{"compound": "alpha-Al2O3", "space_group": "R-3c", "system": "V_Al-H_i associate, spin-1 center in the 0 charge state, symmetry close to C1", "method": "HSE", "remark": "the ground state is unsure", "combined contribution of all aluminum atoms to the net spin magnetisation [electrons]": -0.03, "combined contribution of all hydrogen atoms to the net spin magnetisation [electrons]": 0.00, "combined contribution of all oxygen atoms to the net spin magnetisation [electrons]": 2.03}